{"compound": "CH2 adsorbed on Si-terminated tetragonal WSi2(112)", "method": "rev-vdW-DF2", "remark": "the surface itself rearranges", "shortest bond from adsorbate C to surface Si [Å]": 1.90, "C-H bond length within the adsorbate [Å]": 1.10}
{"compound": "gas-phase reaction Co(MeCp)2 + H2O → Co(MeCp)(OH) + MeCpH", "method": "transition-state theory on PBE0-D3(BJ)", "remark": "not checked against measurements; a ground state's spin is unsure; the products need a change of spin; the barrier from the reactants' complex may be much higher", "log10 of the rate per molecule in s⁻¹ under 100 Pa of the co-reactant (200 °C)": -9.1, "log10 of the rate per molecule in s⁻¹ under 100 Pa of the co-reactant (300 °C)": -7.1, "log10 of the rate per molecule in s⁻¹ under 100 Pa of the co-reactant (400 °C)": -5.6}
{"compound": "clean β-Si3N4(0001) surface", "system": "surface N atom (bonded to 2 Si, and to Zn of the adsorbate; 0.2 Å below the adsorbate-free surface's top heavy atom; N-Si 1.63 to 1.74 Å, N-adsorbate Zn 2.17 Å) beside reacted ZnEt2 (split into C2H5Zn (on N and Si) and C2H5 (on Si)), surface coverage 0.67 nm⁻²", "method": "PBEsol ΔSCF on r2SCAN+rVV10 geometries", "remark": "its lab check passed, but had no case like this; the surface is metastable, as it has a lower form; other products may be lower", "core-level N 1s binding energy (from the vacuum level of the adsorbate-free surface, calibrated to one measured line) [eV]": 402.98, "core-level N 1s binding-energy shift (relative to the substrate's own line) [eV]": 0.17}
{"compound": "CH3C(N)CH2O(ads) → CH3C(N)CHO(ads) + H(ads) on the Cu(111) surface", "method": "rev-vdW-DF2", "remark": "this method missed its lab check", "activation barrier from the adsorbed reactant [eV]": 0.95}
{"compound": "Zr(NMe2)4 adsorbed on Si(100)-(2×1), with one H on each dimer atom", "system": "coverage 0.85 per nm², intact", "method": "r2SCAN+rVV10", "shortest nonbonded distance from adsorbate Zr to surface H [Å]": 3.28, "largest change in Zr-N bond length on adsorption [Å]": 0.019}
{"compound": "CH3CH2CH(ads) → CH3CH2C(ads) + H(ads) on the Ru(10-11) surface", "method": "harmonic transition-state theory on rev-vdW-DF2", "remark": "this method missed its lab check on barriers", "log10 of the forward rate constant in s⁻¹ (200 °C)": 11.5, "log10 of the forward rate constant in s⁻¹ (300 °C)": 11.8, "log10 of the forward rate constant in s⁻¹ (400 °C)": 12.0, "log10 of the backward rate constant in s⁻¹ (300 °C, per site at unit coverages)": 3.1}
{"compound": "Ga2O3 in the amorphous state", "system": "O atom (bonded to 3 Ga; 2.68 Å from the defect) at an O vacancy holding two H (charge 0; as two H on metals; the missing O was bonded to 3 Ga; nearest metals Ga at 1.7 Å, Ga at 1.9 Å, Ga at 2.1 Å, Ga at 2.9 Å and Ga at 3.2 Å)", "method": "HSE06 on r2SCAN geometries", "remark": "such values missed their lab check; a learned potential made the glass", "quadrupole coupling C_Q of ¹⁷O [MHz]": 5.85}
{"compound": "gas-phase oxidative addition WCp2 + SiH2Cl2 → WH(SiHCl2)Cp2", "method": "ωB97X-D3(BJ)", "activation entropy at 298 K and 1 bar (from separated reactants, triplet path) [J/(mol K)]": -186.6, "zero-point contribution to the activation enthalpy (from separated reactants, triplet path) [kJ/mol]": 4.0}
{"compound": "gas-phase reaction MoO(OH)4 → MoO(OH)3 + OH", "method": "a collision-limit estimate on CCSD(T)//PBE0-D3(BJ)", "remark": "not checked against measurements", "log10 of an upper bound on the high-pressure rate constant in s⁻¹ (200 °C)": -14.2, "log10 of an upper bound on the high-pressure rate constant in s⁻¹ (300 °C)": -8.5, "log10 of an upper bound on the high-pressure rate constant in s⁻¹ (400 °C)": -4.5}
{"compound": "polar orthorhombic ZrO2 whose cation sites are 12.5% La and 6.25% Ce, with 3.12% of the O sites vacant to compensate", "system": "zero stress, single Zr26La4Ce2O62 SQS, single domain, axis 1 ∥ long axis, axis 3 ∥ P (fluorite reference)", "method": "DFT (LDA)", "remark": "not checked against measurements; the polar phase is strongly distorted", "elastic constant C11 [GPa]": 340, "elastic constant C22 [GPa]": 377, "elastic constant C33 [GPa]": 377, "elastic constant C23 [GPa]": 146, "elastic constant C13 [GPa]": 130, "elastic constant C12 [GPa]": 137}
{"compound": "gas-phase oxidative addition Ir(MeCp) + CH3CH2I → Ir(C2H5)(MeCp)I", "method": "ωB97X-D3(BJ)", "Hirshfeld charge on the Ir in the first reactant [e]": 0.03, "C-I distance (reacting bond in the second reactant) [Å]": 2.13, "C-I Mayer bond order (reacting bond in the second reactant)": 1.03, "Hirshfeld charge on the C at the reaction site in the second reactant [e]": -0.08}
{"compound": "InGaZnO4 in a low-density amorphous state at 4.75 g/cm³", "system": "Zn atom (bonded to 3 O and 1 H; to 4 O without the defect; 1.76 Å from the defect) at an O vacancy holding two H (charge 0; as two H on metals; the missing O was bonded to 1 In, 1 Ga and 1 Zn; nearest metals Ga at 2.0 Å, Zn at 2.2 Å, In at 2.2 Å, Ga at 3.0 Å and Zn at 3.7 Å)", "method": "DFT-r2SCAN", "remark": "such values missed their lab check; a learned potential made the glass; the sign means little, as η is near 1", "quadrupole coupling C_Q of ⁶⁷Zn [MHz]": 19.3, "field-gradient asymmetry η": 0.91}
{"compound": "electron-induced dipolar dissociation of gaseous GeH(OH) into GeH⁺ and OH⁻", "method": "PBE0-D3(BJ)//ωB97X-D3(BJ)", "remark": "not checked against measurements", "thermochemical threshold energy at 0 K [eV]": 10.42}
{"compound": "anatase-type TiO2 with a clean exposed (101) plane", "system": "ordered monolayer of the phosphonic acid C2H7O3P (R-PO(OH)2 → RPO3H* + H*, R = ethyl, H* on a surface anion)", "method": "optB88-vdW on rev-vdW-DF2 geometries", "remark": "not checked against measurements; a small difference, which magnifies errors", "reaction energy per added molecule (on going from 2.58 to 3.45 per nm², negative if favourable) [eV]": -2.5}
{"compound": "wurtzite AlN with B on 16.7% of the cation sites, with the dopants confined to every second basal plane", "system": "stress-free, Al40B8N48 cell, uniform polarization reversal through the layered hexagonal structure", "method": "r2SCAN+rVV10", "volume per cation site (at the transition state) [Å³]": 18.86, "c/a ratio (at the transition state)": 1.342, "calculated band gap (at the transition state) [eV]": 3.33}
{"compound": "third transition state in the aqueous cleavage of the Si-N bond of Si(OH)3-NHSiH3 (a cluster model of silicon nitride) by H2O2 (keeping its O-O bond)", "system": "3 further explicit waters, etchant at 1 mol/L, associative path; at this point: Si-N breaks", "method": "ωB97M-V/SMD//B3LYP-D4", "Si-N Wiberg bond order (bond to the leaving group)": 0.15, "intrinsic atomic orbital charge on the central Si [e]": 1.90, "intrinsic atomic orbital charge on the leaving N [e]": -0.99}
{"compound": "silanol-terminated SiO2 (α-cristobalite, (101) face) with 4.9 single ≡Si–OH sites per nm²", "system": "Hf atom (in C4H11HfO3; bonded to 3 O, and to 2 O of the surface) of the adsorbed product of the step O-Hf(OEt)3* + H2O → O-Hf(OH)(OEt)2* + EtOH (earlier: Hf(OEt)4 monomer binds at O-H and loses OEt as EtOH), surface coverage 0.61 nm⁻²", "method": "HSE06 ΔSCF on r2SCAN+rVV10 geometries", "remark": "its lab check passed, but had no case like this; its calibration, in a metal, may not carry over; the product may have lower forms; less sure for a transition metal in a compound", "core-level Hf 4f7/2 binding energy (from the vacuum level of the adsorbate-free surface, calibrated to one measured line) [eV]": 22.29}
{"compound": "TiCl4 adsorbed on GaN(0001), Cl-terminated at θ = 3/4 with respect to top Ga", "system": "0.95 intact molecules per nm²", "method": "r2SCAN+rVV10", "remark": "the slab has an unscreened polarization field", "shortest nonbonded distance from adsorbate Ti to surface Cl [Å]": 3.79, "largest change in Ti-Cl bond length on adsorption [Å]": 0.005}
{"compound": "the gas-phase ligand exchange Ni(tmeda)Cl2 + SiH2Cl2 → NiH(tmeda)Cl + SiHCl3", "system": "tmeda: tetramethylethylenediamine", "method": "ωB97X-D3(BJ)", "remark": "a ground state's spin is unsure", "Ni-H distance (new bond in the first product) [Å]": 1.56, "Ni-H Mayer bond order (new bond in the first product)": 0.90, "Hirshfeld charge on the Ni in the first product [e]": 0.18}
{"compound": "F_O in amorphous In-Ga oxide (In:Ga = 3:1)", "system": "where the host O had bonds of 1.95 Å to Ga and 2.14, 2.26 and 2.45 Å to In, Fermi level at the bottom of the conduction band, with respect to 1/2 F2 and 1/2 O2", "method": "HSE06 (relaxed in HSE06)", "remark": "a learned potential made the glass; not checked against measurements; one site in one model", "formation energy (charge +1) [eV]": -1.10}
{"compound": "isolated S⁰–Ar⁰ atom pair", "system": "lowest-energy state found, with respect to the isolated atoms", "method": "scalar-relativistic CCSD(T)", "remark": "not checked against measurements", "interaction energy (1.3 Å apart) [eV]": 21.24, "interaction energy (1.4 Å apart) [eV]": 13.63, "interaction energy (1.5 Å apart) [eV]": 8.857, "interaction energy (1.6 Å apart) [eV]": 5.865, "interaction energy (1.8 Å apart) [eV]": 2.842, "interaction energy (2 Å apart) [eV]": 1.713}
{"compound": "extra Cu atom in amorphous SiOₓ with x = 1.5", "system": "charge: 0, configurational average over supercells", "method": "PBEsol on r2SCAN geometries", "remark": "not checked against measurements; the glass is a bond-switching model", "barrier to migrate 10 Å from its lowest site [eV]": 1.15}
{"compound": "gas-phase reaction GeH3Br → GeH2 + HBr", "method": "r2SCAN-D4//PBE0-D3(BJ)", "remark": "not checked against measurements", "reaction enthalpy at 298 K [kJ/mol]": 237.4}
{"compound": "surface-hydroxylated m-HfO2(-111) (2.3 OH_t and 2.3 OH_br per nm²)", "system": "F atom (bonded to Si; one of 2 alike) of intact adsorbed SiF4, surface coverage 0.76 nm⁻²", "method": "r2SCAN on r2SCAN+rVV10 geometries", "Bader charge of F (ground state) [e]": -0.84, "Bader charge of F (with the core hole, counting its charge) [e]": 0.00, "adsorbate's gain of Bader electrons with the core hole (which overstates the charge transfer)": 0.16, "range of the initial-state F 1s shifts over the like atoms (highest less lowest) [eV]": 0.33}